Computed values

formula & space group & system & method & remark & energy of formation [eV] \\
\hline
Rh$_{14}$CuAl & P4/mmm & neutral vacancy on the Rh sublattice ($\mathrm{V_{Rh}}$) (site 3 of 5), 32-atom cell, chemical potentials of the pure elements & r2SCAN meta-GGA & - & 1.78 \\
Mg$_{3}$Cd$_{3}$S$_{2}$Se$_{4}$ & P3m1 & neutral Se-on-S antisite defect ($\mathrm{Se_{S}}$) (next to 4 Mg), 36-atom cell, chemical potentials of the pure elements & HSE06 hybrid DFT & - & 0.23 \\
In$_{2}$GaAl$_{3}$Sb$_{6}$ & Pmm2 & neutral vacancy on the Al sublattice ($\mathrm{V_{Al}}$) (site 2 of 2), 48-atom cell, chemical potentials of the pure elements & HSE06 hybrid DFT & doubtful: it includes the strain energy of another functional's geometry & 3.44 \\
VPt$_{4}$Pd$_{2}$ & C2/m & neutral vanadium-on-Pd antisite defect, 28-atom cell, chemical potentials of the pure elements & MACE-MPA-0 (machine-learned potential) & - & -1.06 \\